Computed values

triclinic Ga5IrSi3O15 (P-1, triclinic), (001) face
functional: r2SCAN
surface energy γ: 0.76 J/m^2

CaCdBe(SO4)F4 (I-4m2), (110) surface
functional: r2SCAN
surface energy γ: 0.55 J/m^2

cubic W3Ru3C (Fd-3m, cubic), (211) face
functional: r2SCAN
surface energy γ: 2.66 J/m^2

tetragonal Pt4Be (I4/m, tetragonal), (310) face
functional: r2SCAN
surface energy γ: 1.50 J/m^2

trigonal Mn3CoAs4 (P-3m1, trigonal), (10-11) face
functional: r2SCAN
surface energy γ: 0.96 J/m^2

gamma-TeO2, (310) face
functional: r2SCAN
surface energy γ: 0.41 J/m^2

hexagonal Ba3Ca4H12Cl2 (P-6, hexagonal), (10-10) face
functional: r2SCAN
surface energy γ: 0.45 J/m^2

monoclinic Bi3AsTe3 (P2_1/m, monoclinic), (102) face
functional: r²SCAN+rVV10
surface energy γ: 0.30 J/m^2

trigonal MgCd2P2 (P-3m1, trigonal), (0001) face
functional: r²SCAN+rVV10
surface energy γ: 0.73 J/m^2

hexagonal Zr5As3O (P6_3/mcm, hexagonal), (11-22) face
functional: PBEsol
surface energy γ: 1.42 J/m^2

orthorhombic Be11PtSe12 (Fdd2, orthorhombic), (110) face
functional: r2SCAN
surface energy γ: 0.05 J/m^2

tetragonal Pd5Au4Sn (P4/m, tetragonal), (100) face
functional: r2SCAN
surface energy γ: 1.38 J/m^2

monoclinic CdZn3Sb2N6 (P2_1, monoclinic), (100) face
functional: r²SCAN+rVV10
surface energy γ: 1.50 J/m^2

monoclinic Ni5Si4 (P2_1/m, monoclinic), (210) face, no spin
functional: r2SCAN
surface energy γ: 1.80 J/m^2

cubic Pd2ZnSi (Fm-3m, cubic), (111) face
functional: r2SCAN
surface energy γ: 0.98 J/m^2

tetragonal zircon BiVO4, (100) face
functional: r2SCAN
surface energy γ: 0.38 J/m^2

GaAlTe2 (R3m), (0001) surface
functional: r²SCAN+rVV10
surface energy γ: 0.12 J/m^2

Li7AlNb2O10 (P-1), (01-1) surface
functional: r2SCAN
surface energy γ: 0.84 J/m^2

cubic MnRh3IrGa3 (Fd-3m, cubic), (110) face
functional: r2SCAN
surface energy γ: 1.80 J/m^2

monoclinic MnFeSi2 (P2_1, monoclinic), (210) face
functional: r2SCAN
surface energy γ: 1.91 J/m^2

CuBe11Se12 (Fdd2), (101) surface
functional: r2SCAN
surface energy γ: 0.13 J/m^2

rhombohedral Be4Si3BC3N (R3m, rhombohedral), (10-17) face
functional: r2SCAN
remark: may be polar
surface energy γ: 2.46 J/m^2

cubic ScTiAl4 (F-43m, cubic), (110) face
functional: r2SCAN
surface energy γ: 1.52 J/m^2

orthorhombic Na2CrO4 (Cmcm), (111) surface, no spin
functional: r2SCAN
surface energy γ: 0.38 J/m^2

orthorhombic BaIn2O4 (Pnma, orthorhombic), (410) face
functional: r2SCAN
surface energy γ: 0.98 J/m^2

tetragonal Na9O3(PO4) (P-4m2, tetragonal), (100) face, another cut
functional: PBEsol
remark: perhaps lowered by a distortion
surface energy γ: 0.13 J/m^2

monoclinic Sc15Ru8IrPt7Si (Cm, monoclinic), (201) face
functional: PBEsol
surface energy γ: 2.09 J/m^2

triclinic Ca2PbZrO6 (P-1, triclinic), (1-10) face
functional: r2SCAN
surface energy γ: 1.03 J/m^2

cubic ScAuPb (F-43m, cubic), (111) face
functional: r2SCAN
remark: may be polar
surface energy γ: 1.14 J/m^2

trigonal AgAu2TaTe4 (P3m1, trigonal), (01-11) face
functional: r²SCAN+rVV10
remark: perhaps lowered by a distortion
surface energy γ: 0.34 J/m^2

orthorhombic Sr3BSbN2 (Pnma, orthorhombic), (011) face
functional: r²SCAN+rVV10
remark: perhaps lowered by a distortion
surface energy γ: 0.76 J/m^2

Y2CdGa3Ge (P21/m), (10-5) surface
functional: r2SCAN
surface energy γ: 0.90 J/m^2